Simulation summary

Na2 S6 Te1 V3 (P-62m), sheared by +3.38% between the [0001] and [1-100] axes | DFT-PBEsol | DOS near EF (about ±0.4 eV) 0.403 states/eV per atom | elastic strain energy 0.476 meV atom⁻¹ | tangential stress 0.252 GPa